Calculated properties

Within HISS, TiRu2Al3 (P4/mmm) (on the lattice of TiCo2Al3) is found to have a computed bandgap of 0.0 eV. Within PET-OMAD-S (machine-learned potential), Au4CaSr3Sb4 (Fmm2, no. 42) is found to have an elastic Debye temperature θD of 202.2 K. Sn5SSe2Te2 (R-3m, no. 166) was studied in PET-OMat-S (machine-learned potential), where its formation enthalpy equals -0.4 eV per atom. Within HSE12s, KRbSe (Pnma, no. 62) is found to have a V/N of 36 Å3/atom. Within HISS, In2Ga2STe3 (P3m1) (+3% biaxial strain in the (0001) plane, other dimensions held) is found to have a computed Eg (direct) of 0.919 eV. When WS2 (R3m) is measured, the smallest direct gap is 2.06 eV (3R, 77 K, A exciton transition energy, exciton binding not added). Within HSEsol, 3R-WS2 (R3m, no. 160) is found to have a computed Eg (direct) of 2.420 eV. PtRh2Ru (I4/mmm, no. 139) was studied in r2SCAN, where its electrical resistivity at 300 K equals 8 μΩ·cm. SnHgLi2SeTe3 (Cm, no. 8) (+2.4% [010] uniaxial strain, lateral dimensions fixed) was studied in r2SCAN (remark: without LO-TO splitting), where its ω_max(Γ) equals 332 cm^-1. AlBAsSb (Pmm2, no. 25) was studied in HSE12 (remark: doubtful), where its computed Eg (direct) equals 0.427 eV. Within MACE-MPA-0 (machine-learned potential), Au9Ni2Li (P-3m1, no. 164) (keeping the LiPd2Au9 lattice) is found to have a lowest ω_opt(Γ) (< 0 if imaginary) of 26.47 cm^-1. Within TM, Al3NiIr2Ti3 (P-62m, no. 189) is found to have a formation enthalpy of -0.8 eV per atom. Within HSE06, Al3Cu2 (P-3m1, no. 164) (+2% uniaxial deformation along [11-20]) (remark: without LO-TO splitting) is found to have an ω_max(Γ) of 347 cm^-1.